DFT results

Q: What does LDA give for tetragonal Ga4InRhY (space group P4/mmm)?
A: The density of states within about 0.2 eV of the Fermi level is 0.287 states/eV per atom.